(100)-oriented tetragonal LaSiZr surface (P4/nmm), 4.3 Å slab by PBEsol -> surface energy 1.29 J/m2
(100)-oriented orthorhombic AuRb3Sn4 surface (Pmmn), 17.7 Å slab by MACE-MPA-0+D3(BJ) (machine-learned potential) -> surface energy 0.34 J/m2
(110)-oriented tetragonal AlPt5 surface (P4/mmm), 9.8 Å slab by HSE06 (remark: doubtful: it includes the strain energy of another functional's geometry) -> surface energy 1.84 J/m2
(110)-oriented monoclinic Au3CuPd2Sn6 surface (C2/m), 8.2 Å slab by HSE06 (remark: doubtful: it includes the strain energy of another functional's geometry) -> surface energy 0.84 J/m2
(10-10)-oriented rhombohedral MoO2Sc surface (R-3m), 4.4 Å slab by rMS-RPBEl (remark: doubtful: it includes the strain energy of another functional's geometry) -> surface energy 0.86 J/m2
TiGa2F8 (C2/m), (010) surface, 3.4 Å film by LDA (remark: doubtful: it includes the strain energy of another functional's geometry) -> surface energy 0.94 J/m2
(010)-oriented orthorhombic BaCaO2 surface (Pnma), 3.7 Å slab by PBEsol -> surface energy 0.55 J/m2
(010)-oriented orthorhombic MgSSe2Zn2 surface (Imm2), 10.0 Å slab by r²SCAN+D3(BJ)-ATM -> surface energy 0.63 J/m2
(110)-oriented cubic BiLaNi surface (F-43m), 4.7 Å slab by r2SCAN -> surface energy 0.83 J/m2
Ba2GeO2Te2 (P21/m), (010) surface, 12.8 Å film by HSE06 (remark: doubtful: it includes the strain energy of another functional's geometry) -> surface energy 0.13 J/m2
(001)-oriented orthorhombic Hf6MnZn5 surface (Immm), 20.5 Å slab by SevenNet-l3i5 (machine-learned potential) -> surface energy 1.09 J/m2
Ag2CuInS4 (I-4), (100) surface, 5.6 Å film by HSE06 (remark: doubtful: it includes the strain energy of another functional's geometry) -> surface energy 0.12 J/m2
(111)-oriented cubic K2Po surface (Fm-3m), 14.3 Å slab by WC (remark: doubtful: it includes the strain energy of another functional's geometry) -> surface energy 0.13 J/m2
(10-10)-oriented hexagonal Ca3GeIn3Pd2 surface (P-62m), 6.6 Å slab by vdW-DF-cx (remark: doubtful: it includes the strain energy of another functional's geometry) -> surface energy 1.11 J/m2
(100)-oriented tetragonal BH4K surface (P4_2/nmc), 11.6 Å slab by HSE06 -> surface energy 0.22 J/m2
(100)-oriented tetragonal In2Rh2Zn surface (P4/mbm), 13.0 Å slab by vdW-DF3-opt1 (remark: doubtful: it includes the strain energy of another functional's geometry) -> surface energy 1.85 J/m2
(010)-oriented orthorhombic GePtTe surface (Pca2_1), 6.3 Å slab by r²SCAN+rVV10 (remark: doubtful: it includes the strain energy of another functional's geometry) -> surface energy 0.71 J/m2
(0001)-oriented rhombohedral Fe4Mn surface (R-3m), 4.0 Å slab by MEAM (force field) -> surface energy 2.45 J/m2
(101)-oriented tetragonal Ir2RuW3 surface (P4/mmm), 10.7 Å slab by r2SCAN -> surface energy 3.38 J/m2
(001)-oriented monoclinic Pd5V2 surface (C2/c), 10.4 Å slab by PBEsol -> surface energy 2.16 J/m2
Pb5S3Se2 (I4/mmm), (110) surface, 12.0 Å film by vdW-DF2 (remark: doubtful: it includes the strain energy of another functional's geometry) -> surface energy 0.30 J/m2
K4ZnSb2 (R-3m), (11-20) surface, 11.9 Å film by MACE-MPA-0 (machine-learned potential) -> surface energy 0.25 J/m2
(100)-oriented tetragonal Nb8Ta surface (I4/mmm), 9.8 Å slab by r²SCAN+SOC (remark: doubtful: it includes the strain energy of another functional's geometry) -> surface energy 2.42 J/m2
Hf4SbAsP2 (P-6m2), (11-20) surface, 9.3 Å film by HSE06 (remark: doubtful: it includes the strain energy of another functional's geometry) -> surface energy 1.73 J/m2
(100)-oriented tetragonal NbScSi surface (P4/nmm), 3.8 Å slab by optB86b-vdW (remark: doubtful: it includes the strain energy of another functional's geometry) -> surface energy 2.04 J/m2
(100)-oriented monoclinic CoGe2 surface (C2/m), 3.6 Å slab by PBEsol -> surface energy 1.28 J/m2
(11-20)-oriented trigonal Al3Co surface (P-3m1), 8.4 Å slab by r2SCAN -> surface energy 1.46 J/m2
(11-20)-oriented hexagonal AgAuSr surface (P-6m2), 7.1 Å slab by rMS-RPBEl (remark: doubtful: it includes the strain energy of another functional's geometry) -> surface energy 0.69 J/m2
(100)-oriented tetragonal Cs2I4Mg surface (I4/mmm), 8.7 Å slab by r2SCAN -> surface energy 0.14 J/m2
(110)-oriented tetragonal Al4CuIr5 surface (P4/mmm), 6.3 Å slab by LDA (remark: doubtful: it includes the strain energy of another functional's geometry) -> surface energy 2.80 J/m2
(111)-oriented cubic TeTi3 surface (Pm-3m), 11.8 Å slab by mBEEF (remark: doubtful: it includes the strain energy of another functional's geometry) -> surface energy 1.26 J/m2
TiSi2C3 (P3m1), (11-20) surface, 6.3 Å film by r2SCAN -> surface energy 2.36 J/m2